zincblende Si$_{0.5}$Ge$_{0.5}$, (001) in-plane biaxial strain of -0.5% by WC -> computed smallest direct gap 1.650 eV